Simulation summary

FrPaTe3 (Pm-3m) by r2SCAN with spin–orbit coupling → valence-band spin-orbit splitting Δ_SO 0.46 eV, SOC-induced valence-band spin splitting 0.00 meV, k-linear spin-splitting coefficient of the valence band 0.00 eV Å, magnitude of the conduction-band spin splitting 0.00 meV, linear spin-splitting coefficient of the conduction band 0.00 eV Å
Be5Rh6As (Cmmm, no. 65) by r2SCAN meta-GGA → ε″ (interband, 0.5 eV) 25, ε″ (interband, 0.75 eV) 18, ε″ (interband, 1 eV) 15, ε″ (interband, 1.25 eV) 13, ε″ (interband, 1.5 eV) 12, ε″ (interband, 2 eV) 13
GaPd3 (Cmcm, no. 63) by r2SCAN meta-GGA → Fermi-level DOS projected onto Pd 4d orbitals (per eV per Pd atom) 0.34, Fermi-level DOS projected onto Ga 4s orbitals (per eV per Ga atom) 0.12, Fermi-level DOS projected onto Ga 4p orbitals (per eV per Ga atom) 0.28
Pt5Al3 (Cmmm) by r2SCAN meta-GGA → shear modulus μ 80.5 GPa, elastic modulus (E) 216 GPa, lateral contraction ratio ν 0.34, mass density 15.1 g cm⁻³, hydrostatic bulk modulus 223 GPa, universal anisotropy index A^U 0.46; vs lab value: Pt5Al3 (Pbam): density 15.342 g/cm³ (X-ray)
Fe3Ni3Ir2 (Immm) by r2SCAN meta-GGA → maximum ρλ over the transport axes 29.2 ×10⁻¹⁶ Ω m²
Sn3GeSe4 (Pmn21, no. 31) by r2SCAN+rVV10 → E_above_hull 55 meV/atom, energy of cohesion 3.52 eV/atom, mass density 5.86 g cm⁻³, SOC-corrected formation energy -0.356 eV/atom
RaEuF5 (C2/c) by r2SCAN meta-GGA → formation energy -4.06 eV/atom
Ga4B6O15 (R3, no. 146) by r2SCAN meta-GGA → gallium 4s occupation number per atom 0.5, centre of gravity of the occupied Ga 4s states with respect to the top of the valence band -6.43 eV, gallium 4p occupation number per atom 0.8, centre of gravity of the occupied Ga 4p states with respect to the top of the valence band -4.46 eV, boron 2p occupation number per atom 1.0, centre of gravity of the occupied B 2p states with respect to the top of the valence band -4.68 eV
AuTiSi (Pnma, no. 62) by r2SCAN meta-GGA → shortest Au–Si distance 2.41 Å, shortest Ti–Si distance 2.68 Å
Sc8La7CaO24 (Pm, no. 6) by r2SCAN meta-GGA → mean atomic volume 13.2 Å³/atom
Al4NiMg (Cmcm, no. 63) by r2SCAN meta-GGA → EFG tensor eigenvalue V_zz for Mg 1.70 ×10²¹ V/m², asymmetry parameter of the electric field gradient at Mg 0.41, magnitude of the Mg quadrupole coupling constant 8.18 MHz, highest zero-field quadrupole resonance frequency of the Mg nuclei 2.38 MHz, EFG tensor eigenvalue V_zz for Ni 1.52 ×10²¹ V/m², asymmetry parameter of the electric field gradient at Ni 0.02
uklonskovite (NaMg(SO4)F·2H2O) by HSE06 hybrid DFT → computed lowest direct bandgap 7.30 eV, computed fundamental gap including spin–orbit effects 7.20 eV
tau-Ni21Ta2B6 by r2SCAN meta-GGA → mean atomic volume 9.8 Å³/atom
BaGa2SiO6 (C2/c) by r2SCAN meta-GGA → hole eff. mass (8° from a) 1.8 m_e, effective mass of holes at 8° to the ab-plane normal 5.0 m_e, m_h* (∥ b) 7.2 m_e
Ga2LiCsI8 (R-3, no. 148) by r2SCAN+rVV10 → average Bader charge of Cs 0.85 e, average Bader charge of Li 0.91 e, average Bader charge of Ga 1.05 e, average Bader charge of I -0.48 e
ZnNiZr (P-62m, no. 189) by r2SCAN meta-GGA → EFG tensor eigenvalue V_zz for Zr -2.83 ×10²¹ V/m², asymmetry parameter of the electric field gradient at Zr 0.22, magnitude of the Zr quadrupole coupling constant 12.0 MHz, highest zero-field quadrupole resonance frequency of the Zr nuclei 3.58 MHz, EFG tensor eigenvalue V_zz for Zn 0.89 ×10²¹ V/m², asymmetry parameter of the electric field gradient at Zn 0.78
La2GeAs (Cmcm) by r2SCAN+rVV10 → ε″ (interband, 3 eV) 12, ε″ (interband, 5 eV) 7.0
CrCsP2OS6 (C2, no. 5) by HSE06 hybrid DFT → computed E_gap 1.33 eV
TaCrPtO6 (P42nm, no. 102) by r2SCAN+U → mean atomic volume 10.9 Å³/atom
RhNi2Ti (P4/mmm, no. 123) by r2SCAN meta-GGA → EFG tensor eigenvalue V_zz for Ti 0.77 ×10²¹ V/m², asymmetry parameter of the electric field gradient at Ti 0.00, magnitude of the Ti quadrupole coupling constant 4.61 MHz, highest zero-field quadrupole resonance frequency of the Ti nuclei 0.988 MHz, EFG tensor eigenvalue V_zz for Ni 2.33 ×10²¹ V/m², asymmetry parameter of the electric field gradient at Ni 0.14
Ta8Rh (I4/mmm) by r2SCAN meta-GGA → EFG tensor eigenvalue V_zz for Rh 9.95 ×10²¹ V/m², asymmetry parameter of the electric field gradient at Rh 0.00
La3Fe4Ga4 (I-43m) by r2SCAN meta-GGA → largest local spin moment inside an integration sphere 2.78 Bohr magnetons, energy by which the best altermagnetic configuration is favored over the best non-altermagnetic one -111 meV per magnetic atom
CuGdSi (P63/mmc, no. 194) by r2SCAN meta-GGA → magnitude of the Cu quadrupole coupling constant 35.8 MHz, highest zero-field quadrupole resonance frequency of the Cu nuclei 17.9 MHz, EFG tensor eigenvalue V_zz for Si -0.13 ×10²¹ V/m², asymmetry parameter of the electric field gradient at Si 0.00
PuNiPbO6 (P-31c, no. 163) by r2SCAN+U → mean atomic volume 12.6 Å³/atom
BaCaCoF6 (P-31c) by r2SCAN+U → E_above_hull 75 meV/atom, mass density 3.78 g cm⁻³
Zn6AgMg2 (C2/m, no. 12) by r2SCAN meta-GGA → plasma energy 6.29 eV, root-mean-square Fermi velocity 10.5 ×10⁵ m/s, figure of merit ρ_0λ 13.8 ×10⁻¹⁶ Ω m², lowest free-carrier plasma energy 5.67 eV, maximum plasma energy ħω_p 6.80 eV, ρ × λ (best axis) 11.9 ×10⁻¹⁶ Ω m²
SnAu2Lu2 (P42/mnm, no. 136) by r2SCAN meta-GGA → hyperbolic bandwidth 0.00 eV, average interband dielectric loss factor ε″ over the 800–2500 nm band 48
C15H6CuN7S (Pmn21, no. 31) by r2SCAN+rVV10 → copper 3d occupation number per atom 9.6, centre of gravity of the occupied Cu 3d states with respect to the top of the valence band -1.19 eV, carbon 2p occupation number per atom 2.4, centre of gravity of the occupied C 2p states with respect to the top of the valence band -6.34 eV, nitrogen 2p occupation number per atom 3.4, centre of gravity of the occupied N 2p states with respect to the top of the valence band -5.01 eV
Zn2CuPt2Ti2Mg (P-4m2, no. 115) by r2SCAN meta-GGA → R(450 nm) 46 %, R(550 nm) 57 %, R(633 nm) 59 %, R(650 nm) 59 %
WP2O7 (P21) by r2SCAN+U → W-site μ_spin magnitude (incl. SOC) 0.94 Bohr magnetons, net spin moment μ_S from a spin-orbit calculation 1.95 μB per formula unit
GaZnPdIr (F-43m, no. 216) by r2SCAN meta-GGA → ε″ (interband, 3 eV) 9.6, ε″ (interband, 5 eV) 5.5
AuNiY (C2/m, no. 12) by r2SCAN meta-GGA → L* 80, redness (a*) 1, CIE 1976 b* coordinate 1, C* 2